Calculated properties

(110)-stacked superlattice of perovskite-structured SrTiO3 and CaTiO3, 1 and 3 cation planes in turn, stress-free, space group Pcc2 by r2SCAN+rVV10 (remark: not checked against measurements) => CN_eff(Ca) 7.8, Δr_max(Ca) from the ideal site 0.42 angstrom, mean distance between titanium and its coordinating neighbours 1.941 angstrom, smallest nearest-neighbor distance around Ti 1.829 angstrom, CN_eff(Ti) 5.7, Δr_max(Ti) from the ideal site 0.16 angstrom